Q: What does HSE06 give for CsRb2I3Br6 [No. 12]?
A: The energy relative to the composition-weighted average of CsIBr2 and RbIBr2 in their R-3m forms is 0.723 meV per atom.